Calculated properties

At the EV93 level, the (110) surface plane of Ti2MoPd (space group Fm-3m, cubic) (8.8 Å slab) shows a N(E) within ~0.2 eV of EF of 0.812 states/eV per atom. At the PBEsol level, the (110) surface plane of Y4NbN5 (space group I4, tetragonal) (15.8 Å slab) shows a N(E) within ~0.2 eV of EF of 0.353 states/eV per atom. According to revTPSS, a sheet of ordered WS1.5Se0.5 (space group Pc, monoclinic) (2 layers thick) has a calculated band gap Eg of 1.3 eV. At the HSE06 level, La2Cu2Ga (space group Immm, orthorhombic) shows a N(E) within ~0.2 eV of EF of 0.756 states/eV per atom. At the r²SCAN-L level, Y3PtAl3Ge2 (space group P-62m) shows a calculated band gap Eg of 0.0 eV. At the r²SCAN level, the (010) surface plane of TiMo3 (space group P2_1/m, monoclinic) (6.6 Å slab) shows a work function of 4.6 eV. At the revM06 level, CsRb4CuSb2 (space group R-3m, rhombohedral) shows a calculated band gap Eg of 2.4 eV. According to r²SCAN, Au3Ag2Zn2 (space group C2/m, monoclinic) has a lattice constant a of 9.007 angstrom, a unit-cell edge length b of 4.050 angstrom and a c-axis length of 6.449 angstrom.